First-principles data

Bi2In2Co2O9 in Pbam | DFT-r2SCAN | net magnetic moment: 0.0 μB/atom
CdGa2O4 spinel | optB88-vdW (remark: doubtful) | hole mass (harmonic mean over directions): 1.401 m_e